Simulation summary

| crystal | space group | system | functional | remark | defect formation energy [eV] |
|---|---|---|---|---|---|
| Ti2VC | P63/mmc, no. 194 | neutral vanadium-on-Ti antisite defect, 32-atom supercell, referenced to the pure elements | HSE06 | doubtful: it includes the strain energy of another functional's geometry | -0.36 |
| MgFe6P4 | P-6m2, no. 187 | neutral missing Fe atom (V_Fe) (4-fold site), 33-atom supercell, referenced to the pure elements | HSE06 | doubtful: it includes the strain energy of another functional's geometry | 0.21 |
| LiPtIn2 | Fm-3m | neutral Li vacancy, 32-atom cell, from the pure elements | MACE-MPA-0 (machine-learned potential) | - | 0.28 |
| YScN2 | C2, no. 5 | neutral Y-on-Sc antisite defect (Y_Sc) (site 1 of 3), 36-atom supercell, referenced to the pure elements | LDA | doubtful: it includes the strain energy of another functional's geometry | 0.17 |
| GaAl3As2P2 | Pm, no. 6 | neutral P-on-Al antisite defect (P_Al) (site 3 of 3), 32-atom supercell, referenced to the pure elements | PBEsol+D3(BJ) | doubtful: it includes the strain energy of another functional's geometry | 2.86 |
| Ca2RhIn8 | P4/mmm, no. 123 | neutral missing Ca atom (V_Ca), 33-atom supercell, referenced to the pure elements | PET-MAD-S 1.6 (machine-learned potential) | - | 2.01 |
| Pd8InSn2 | Immm | neutral Sn vacancy, 33-atom cell, from the pure elements | PBEsol | - | 3.72 |
| Cd3Zn2Se4Te | Cm, no. 8 | neutral Se-on-Cd antisite defect (Se_Cd) (site 2 of 3), 30-atom supercell, referenced to the pure elements | PET-OMAD-S (machine-learned potential) | - | 2.51 |
| SnGeSiO6 | P312, no. 149 | neutral O interstitial (O_i), 27-atom supercell, referenced to the pure elements | r2SCAN | - | 3.96 |
| Ti4AlGeC2 | P-6m2, no. 187 | neutral Al-on-Ti antisite defect (Al_Ti) (site 1 of 2), 32-atom supercell, referenced to the pure elements | r2SCAN+rVV10 | doubtful: it includes the strain energy of another functional's geometry | 1.85 |
| Au5Ag6Cu | Immm, no. 71 | neutral missing Au atom (V_Au) (site 2 of 3), 36-atom supercell, referenced to the pure elements | optPBE-vdW | doubtful: it includes the strain energy of another functional's geometry | 0.63 |
| Sc5AuAl4 | P4/mmm, no. 123 | neutral missing Sc atom (V_Sc) (site 3 of 3), 40-atom supercell, referenced to the pure elements | r2SCAN-L | doubtful: it includes the strain energy of another functional's geometry | 1.45 |
| CaAuAgIn | F-43m, no. 216 | neutral Ag-on-In antisite defect (Ag_In), 32-atom supercell, referenced to the pure elements | r2SCAN | doubtful | 0.53 |
| ordered ZnS0.25Te0.75 | P1, no. 1 | neutral missing S atom (V_S), 32-atom supercell, referenced to the pure elements | OFR2 | doubtful: it includes the strain energy of another functional's geometry | 3.49 |
| Ba2AuSb | P4/mmm, no. 123 | neutral missing Au atom (V_Au), 32-atom supercell, referenced to the pure elements | HSE06 | doubtful: it includes the strain energy of another functional's geometry | 0.63 |
| BPSe4 | I-4, no. 82 | neutral Se-on-B antisite defect (Se_B), 30-atom supercell, referenced to the pure elements | TM | doubtful: it includes the strain energy of another functional's geometry | 2.46 |
| Al2GeSiO7 | Cc | neutral Ge-on-Si antisite, 44-atom cell, from the pure elements | r2SCAN+rVV10 | doubtful: the cell isn't fully relaxed | 3.69 |
| BaAg3In4 | P4/mmm | neutral In vacancy, 32-atom cell, from the pure elements | MACE-MPA-0 (machine-learned potential) | - | 0.96 |
| Rh3Zn2Al | Cmmm, no. 65 | neutral missing Zn atom (V_Zn) (site 3 of 3), 36-atom supercell, referenced to the pure elements | PBEsol | - | 2.94 |
| Ga4N3P | Pmn21, no. 31 | neutral missing Ga atom (V_Ga) (site 3 of 3), 32-atom supercell, referenced to the pure elements | PET-OMat-S (machine-learned potential) | - | 5.45 |
| Ga4NP2As | Pm, no. 6 | neutral missing P atom (V_P) (site 1 of 2), 32-atom supercell, referenced to the pure elements | r2SCAN | - | 2.97 |
| HfNb2AlC2 | P63/mmc, no. 194 | neutral missing Hf atom (V_Hf), 48-atom supercell, referenced to the pure elements | N12 | doubtful: it includes the strain energy of another functional's geometry | 6.97 |
| W3Mo | P4/mmm | neutral Mo-on-W antisite (next to 4 Mo and 4 W), 32-atom cell, W-rich | HSE06 | doubtful: it includes the strain energy of another functional's geometry | 0.03 |
| Fe4Co4Ni5 | I4/m, no. 87 | neutral missing Ni atom (V_Ni) (next to 4 Fe and 8 Ni), 26-atom supercell, referenced to the pure elements | PBEsol | - | 1.92 |